Computed values

GGA-PBE run on rock-salt PbS, (001) surface plane, 9.0 Å film finished: nearest-neighbor distance averaged over all atoms = 2.900 angstrom, geometric slab thickness excluding atomic radii = 5.833 angstrom, shortest interatomic contact = 2.884 angstrom
PBE0@PBE run on AsIr2S2Sb in P21 finished: calculated Eg = 2.72 eV
r2SCAN+D4 run on CdBrCl in Cm finished: highest phonon frequency at q = 0 for the cell used in the calculation = 214.2 cm^-1
GGA-PBE run on Fe3Ni4 in C2/m, (001) surface plane, 5.8 Å film finished: average DOS within approximately ±0.2 eV of the Fermi level = 1.070 states/eV per atom, spin polarization around the Fermi energy = -66.82 %, maximum atom-resolved spin moment = 2.707 Bohr magnetons